DFT results

When the Mg-Nb-Ir compound MgNb$_2$Ir$_3$ (P4/mmm, tetragonal) is calculated with DFT-HSE06 (remark: without LO-TO splitting), the highest zone-center phonon frequency is 328 cm⁻¹.
When CuNbAl2 (P4/mmm) is calculated with PET-OMat-S (machine-learned potential), the elastic constant C44 is 91.84 GPa, the Poisson's ratio (Hill average) is 0.240, the longitudinal speed of sound in a polycrystal is 6.512 km/s, the transverse speed of sound in a polycrystal is 3.808 km/s and the elastic Debye temperature is 509.0 K.
When MnTaGaC (P-3m1) is calculated with DFT-r2SCAN, the formation energy is -0.4 eV per atom.
We ran WC on BaCuF$_4$ (barium copper fluoride) (P4/mbm, tetragonal) (remark: without LO-TO splitting) and found that its highest zone-center phonon frequency is 481 cm⁻¹.
We ran DFT-PBEsol on La2ZnGe (Fm-3m) and found that its lowest optical phonon at the zone centre (negative if imaginary) is 112.7 cm⁻¹, its electron-phonon coupling constant λ is 0.551 and its electrons' mean free path at 300 K is 5.103 nm.
We ran BLYP on platinum monogermanide (P4/nmm, tetragonal) (remark: doubtful) and found that its mean Fermi velocity is 6.412 10⁵ m/s.
When Ag$_2$Sc$_2$SSe$_3$ (C2, monoclinic) is calculated with HISS (remark: doubtful), the hole mass (harmonic mean over directions) is 1.492 m_e.
We ran DFT-HSE06 on AlVO4 (F-43m) and found that its mean electron effective mass is 3.00 electron masses.